First-principles data

Task: estimate the r2SCAN result for CuPSe3 [P42/mnm].
Answer: average QTAIM atomic volume of Cu 15.2 Å3, average QTAIM atomic volume of P 15.7 Å3 and average QTAIM atomic volume of Se 30.8 Å3

Task: estimate the r2SCAN result for Mg2Ag5Zn [Pbam].
Answer: nearest-neighbour Ag–Zn distance 2.77 Å and nearest-neighbour Mg–Ag distance 2.84 Å

Task: estimate the r²SCAN+rVV10 result for BaSn2S4 [Pnma].
Answer: Pugh's ratio B/G 4.38, longitudinal acoustic velocity 3.35 km s⁻¹, transverse acoustic velocity 1.40 km s⁻¹, mean sound velocity vm 1.59 km s⁻¹, TD 150 K and glass limit of κ_lat 0.34 W m-1 K-1

Q: What does r2SCAN give for KTiHF6 [P1]?
A: The hole effective mass at 10° from [111] is 6.9 m_0 and the hole effective mass at 5° from [11−1] is 12 m_0.

Q: What does r2SCAN give for La3MgPd2 [P4/mmm]?
A: The C_abs/V of a small sphere in water (400–700 nm) is 22 μm²/μm³ and the C_abs/V of a small sphere in water (700–1350 nm) is 7.8 μm²/μm³.

Q: What does r2SCAN give for Ba3Rh2Sn2 [Pbcm]?
A: The nearest-neighbour Rh–Sn distance is 2.75 Å, the nearest-neighbour Ba–Rh distance is 3.03 Å and the nearest-neighbour Ba–Sn distance is 3.35 Å.

Q: What does r2SCAN give for MnIr5 [Cm]?
A: The EFG tensor eigenvalue Vzz for Mn is 2.51 ×10²¹ V/m², the ηQ(Mn) is 0.16, the absolute value of the nuclear quadrupole coupling constant of manganese is 20.1 MHz and the highest zero-field quadrupole resonance frequency of the Mn nuclei is 5.98 MHz.

Q: What does r2SCAN give for La2NiAu3 [Pmm2]?
A: The electronic density of states at the Fermi level N(EF) is 0.72 per eV per atom.

Task: estimate the r2SCAN result for recoil-free γ-ray resonance absorption by iridium-193 in RhIr2Pt [P4mm].
Answer: mean isomer shift δ with respect to metallic iridium 0.12 mm/s

Q: What does r2SCAN give for Ca3Pt7B2 [R-3m]?
A: The Ca-3d N(EF) per eV per Ca atom is 0.12, the Pt-5d N(EF) per eV per Pt atom is 0.13 and the B-2p N(EF) per eV per B atom is 0.16.

Q: What does GW (G0W0 from r²SCAN) give for Tm2CdS4 thiospinel (remark: 4f levels left out)?
A: The theoretical minimum direct energy gap is 2.79 eV, the QP weight at the VBM is 0.77 and the quasiparticle renormalization factor Z at the CBM is 0.81.
Experimentally, Tm2CdS4 (Fd-3m) has a band gap of 2.4 eV (spinel).

Q: What does r2SCAN give for La2B8O15 [P2/c]?
A: The per-atom electron population of the occupied La(5d) states is 1.0, the mean energy of the filled lanthanum 5d states measured from the valence band edge is -2.82 eV, the per-atom electron population of the occupied La(4f) states is 0.2, the mean energy of the filled lanthanum 4f states measured from the valence band edge is -1.79 eV, the per-atom electron population of the occupied B(2p) states is 1.1 and the mean energy of the filled boron 2p states measured from the valence band edge is -6.06 eV.

Q: What does r2SCAN give for Tl2AcNp3O12 [R-3m]?
A: The nearest-neighbour Np–O distance is 1.86 Å, the nearest-neighbour Tl–O distance is 2.67 Å and the nearest-neighbour Ac–O distance is 2.77 Å.

Q: What does r2SCAN give for HgP2 [Pna21]?
A: The electron effective mass is 0.52 m_0.

Task: estimate the r2SCAN result for Cu2HgCl4 [P-42m].
Answer: effective hole mass parallel to the ab plane 2.2 m_0 and c-axis hole mass mh,c 6.8 m_0

Q: What does r2SCAN give for Y4Pt2Zn5 [P2/m]?
A: The Re(ε) at 633 nm is -8.2 and the imaginary part of the relative permittivity at 633 nm is 13.

Task: estimate the r2SCAN result for Li4Ho3TmS8 [R-3m].
Answer: energy above the convex hull 0.0 meV atom⁻¹ and ρ_calc 4.92 g/cm3

Q: What does r²SCAN + SOC give for Ca2TiGeO6 [P4/mmm]?
A: The bandgap (r2SCAN, SOC included) is 3.02 eV.

Task: estimate the r2SCAN result for Ta3VCr7Al [P3m1].
Answer: lightness in the CIE L*a*b* color space 82, a* value 0.00, color parameter b* -1 and colour coordinate C* (CIELAB) 1

Task: estimate the r2SCAN result for CuPt2Se4 [Fd-3m].
Answer: average Bader charge of Cu 0.42 e, average Bader charge of Pt 0.19 e and average Bader charge of Se -0.20 e

Task: estimate the r2SCAN result for Al2GeO4 [Ama2].
Answer: electron effective mass 1.00 m_0

Task: estimate the r2SCAN result for Zr2TiNi3PdAs4 [Pm].
Answer: formation enthalpy -0.8 eV per atom

Q: What does r2SCAN give for Pt2ZnIn [I4/mmm]?
A: The Pt-5d N(EF) per eV per Pt atom is 0.17, the Zn-3d N(EF) per eV per Zn atom is 0.006, the In-5s N(EF) per eV per In atom is 0.050 and the In-5p N(EF) per eV per In atom is 0.29.

Task: estimate the r2SCAN result for La2RhCu3Sn4 [P-4m2].
Answer: imaginary dielectric function ε2 (interband only) at 0.5 eV 74, imaginary dielectric function ε2 (interband only) at 0.75 eV 36, imaginary dielectric function ε2 (interband only) at 1 eV 26, imaginary dielectric function ε2 (interband only) at 1.25 eV 23, imaginary dielectric function ε2 (interband only) at 1.5 eV 23 and imaginary dielectric function ε2 (interband only) at 2 eV 17

Task: estimate the r2SCAN result for Ag2ZnIn2 [C2/c].
Answer: average Bader charge of Ag -0.31 e, average Bader charge of Zn 0.06 e and average Bader charge of In 0.28 e

Task: estimate the r2SCAN result for V6CrFe5 [Immm].
Answer: average QTAIM atomic volume of V 10.9 Å3, average QTAIM atomic volume of Cr 13.8 Å3 and average QTAIM atomic volume of Fe 14.8 Å3

Task: estimate the r2SCAN result for Pd6AgSn [P4/mmm].
Answer: Fermi-level DOS including spin-orbit effects 0.72 per eV per atom

Task: estimate the r2SCAN result for ordered LaPd2Sn0.5Ge1.5 [P-4m2].
Answer: per-atom electron population of the occupied Sn(5s) states 1.3, EF-referenced center of mass of the occupied Sn 5s partial DOS -7.66 eV, per-atom electron population of the occupied Sn(5p) states 2.6, EF-referenced center of mass of the occupied Sn 5p partial DOS -3.20 eV, per-atom electron population of the occupied Ge(4s) states 1.4 and EF-referenced center of mass of the occupied Ge 4s partial DOS -8.78 eV

Task: estimate the r2SCAN result for Fe4Co [R-3m].
Answer: dNN(Fe–Fe) 2.43 Å and nearest-neighbour Fe–Co distance 2.44 Å

Task: estimate the r²SCAN+U result for ZnMoF5 [C2/c] (remark: elastically unstable).
Answer: elastic tensor component C44 -32.0 GPa, elastic tensor component C55 34.2 GPa, elastic tensor component C66 -2.6 GPa, elastic tensor component C15 34.1 GPa, elastic tensor component C25 -2.8 GPa and elastic tensor component C35 1.6 GPa

Q: What does r2SCAN give for Sc5As2Se [Pnma]?
A: The electron population outside the atomic regions per formula unit is 0.25.

Task: estimate the r²SCAN+U result for Ba3InPu2O9 [P1].
Answer: energy above the convex hull 18 meV atom⁻¹ and ρ_calc 7.94 g/cm3